| Formula | Symmetry | System | Theory | Result |
|---|---|---|---|---|
| FeBrCl2 | C2/c | (10-1) facet | r2SCAN+U+rVV10 | surface energy 0.18 J/m2 |
| Cr3TeSe2 | Cmcm | - | r2SCAN+rVV10 | lead of parallel spins over the best other order 30 meV per magnetic atom |
| YPt4In | F-43m | - | the RPA on the bulk modulus (on r2SCAN's orbitals) | bulk modulus by the RPA 189 GPa |
| AgInO(AsO4) | P-1 | - | r2SCAN+rVV10 | formation energy -1.25 eV/atom |
| VSb3S6 | C2/m | - | r2SCAN+rVV10 | formation energy -0.54 eV/atom |
| K2CuTiO4 | P-4n2 | - | HSE | calculated least direct gap 3.75 eV |
| Ti8Si | Pca2_1 | - | r²SCAN | magnetic moment 0.00 μB/atom |
| AlMo3O6 | P63/m | - | r²SCAN | density 5.38 g/cm³; energy above competing phases 351 meV/atom; cohesive energy 5.65 eV/atom |